{"formula": "La3AgGeS7", "sg": "P63", "case": "electrons", "xc": "r²SCAN with spin–orbit coupling", "Seebeck coefficient at 900 K and a carrier concentration of 1e+18 cm⁻³ [uV/K]": -694, "Seebeck coefficient at 900 K and a carrier concentration of 1e+19 cm⁻³ [uV/K]": -496, "Seebeck coefficient at 900 K and a carrier concentration of 1e+20 cm⁻³ [uV/K]": -299, "Seebeck coefficient at 900 K and a carrier concentration of 1e+21 cm⁻³ [uV/K]": -111}
{"formula": "SrNiC2", "sg": "Amm2, no. 38", "case": "holes", "xc": "HSE06 with spin–orbit coupling", "maximum power factor divided by relaxation time at 300 K [×10¹⁰ W/(m K² s)]": 7.2, "maximum power factor divided by relaxation time at 600 K [×10¹⁰ W/(m K² s)]": 24, "maximum power factor divided by relaxation time at 900 K [×10¹⁰ W/(m K² s)]": 43}